Computed values

* yttrium nickel aluminum sulfide (Y₃NiAlS₇) [P6₃, hexagonal], at 300 K: DFT-r2SCAN median phonon MFP for thermal transport 37 nm, median vg (heat carriers) 2.8 km/s, κ-weighted median phonon relaxation time 10 ps
* magnesium boride (MgB₄) [Pnma, orthorhombic], at 600 K: DFT-r2SCAN median phonon MFP for thermal transport 6.9 nm, median vg (heat carriers) 5.9 km/s, κ-weighted median phonon relaxation time 1.0 ps